DFT results

crystal & case & functional & remark & solute-induced increase in specific grain boundary resistance [fΩ m²] & specific resistance [fΩ m²] & mean electron reflection probability [%] & Landauer G/A [×10¹⁵ S/m²] \\
\hline
Zn impurity at the Σ27 (115)/[1$\bar{1}$0] symmetric tilt grain boundary in fcc Cu & on Cu sites, solute coverage 3.01 atoms/nm² & r²SCAN + Landauer transport & this method missed its lab check on pure metals' clean boundaries; may depend on the cell's size; may not be converged; the boundary changed form in its last relaxation & 0.015 & 0.137 & 13.4 & 0.9784 \\
Cu at the Σ11 (113)[1$\bar{1}$0] symmetric tilt grain boundary in fcc Al & on Al sites, solute coverage 2.52 atoms/nm² & LAK + Landauer transport & the same calculation in r2SCAN missed its lab check on pure metals' clean boundaries; may not be converged & 0.047 & 0.408 & 36.5 & 0.8955 \\
Ta at the Σ3 (111)[1-10] symmetric tilt grain boundary in bcc W & substituting for W, 5.75 solute atoms per nm² & PBEsol with spin–orbit coupling + Landauer transport & the same calculation in r2SCAN missed its lab check on pure metals' clean boundaries; the functionals differ widely on the added resistance; may not be converged & 0.19 & 1.63 & 56.4 & 0.3458 \\
Mn solute at the hcp Ru (21$\bar{3}$1) twin boundary & on Ru sites, solute coverage 1.07 atoms/nm² & LDA + Landauer transport & the same calculation in r2SCAN missed its lab check on pure metals' clean boundaries; what a magnetic solute adds depends strongly on the functional; may not be converged & 0.014 & 0.774 & 54.0 & 0.6980 \\
Zn substituted for Ti at the (113) twin boundary in TiSi$_{2}$ (C54 structure) & areal solute density 1.4 atoms/nm², lattice parameters ordered a < b < c & LAK + Landauer transport & the same calculation in r2SCAN missed its lab check on pure metals' clean boundaries; may not be converged & 0.21 & 1.87 & 53.0 & 0.2839 \\
ruthenium at a Σ5 (001) twist boundary in body-centered cubic molybdenum & on Mo sites, solute coverage 2.01 atoms/nm² & PBEsol + Landauer transport & the same calculation in r2SCAN missed its lab check on pure metals' clean boundaries; may not be converged & 0.070 & 1.14 & 59.2 & 0.5194 \\
Ru at the Σ9 (221)[1$\bar{1}$0] symmetric tilt boundary in face-centred cubic Ir & on Ir sites, solute coverage 4.51 atoms/nm² & LAK + Landauer transport & the same calculation in r2SCAN missed its lab check on pure metals' clean boundaries; may not be converged & 0.056 & 0.730 & 58.4 & 0.8000 \\
substitutional Ag on Al sites at the Σ3 (111)[1$\bar{1}$0] STGB in CsCl-structured RuAl & solute coverage of 3.24 nm⁻² & LAK + Landauer transport & the same calculation in r2SCAN missed its lab check on pure metals' clean boundaries; may not be converged & -0.41 & 1.12 & 60.8 & 0.5443 \\
Zn impurity in a Σ5(001) twist boundary of FCC Rh & on Rh sites, solute coverage 1.38 atoms/nm² & LAK + Landauer transport & the same calculation in r2SCAN missed its lab check on pure metals' clean boundaries; may not be converged & 0.039 & 0.414 & 49.9 & 1.204 \\
Mo substituting for Al at the Σ9 (221)[1-10] symmetric tilt grain boundary in CsCl-type NiAl & 1.35 solute atoms per nm² & PBEsol + Landauer transport & the same calculation in r2SCAN missed its lab check on pure metals' clean boundaries; a lower structure may exist; may not be converged & 0.12 & 1.18 & 55.7 & 0.4723 \\
Ti substituting for Si at the Σ9 (221)[1$\bar{1}$0] symmetric tilt grain boundary of fluorite CoSi$_{2}$ & solute coverage of 2.36 nm⁻² & r²SCAN + Landauer transport & this method missed its lab check on pure metals' clean boundaries; the solute changed the boundary's structure; may not be converged & 0.62 & 2.60 & 67.8 & 0.2612 \\
Mg_Al substitutional defect at the θ-CuAl$_{2}$ (211) twin interface & solute coverage of 1.36 nm⁻² & r²SCAN + Landauer transport & this method missed its lab check on pure metals' clean boundaries; may include another fault beside the boundary; may not be converged & 0.055 & 0.969 & 48.0 & 0.4951 \\
Ni at the Al site of the Σ3 (112) symmetric tilt grain boundary about [1$\bar{1}$0] in L1₂ Al$_{3}$Sc & solute coverage of 0.61 nm⁻² & LAK + Landauer transport & the same calculation in r2SCAN missed its lab check on pure metals' clean boundaries; may not be converged & 0.15 & 1.93 & 52.0 & 0.2697 \\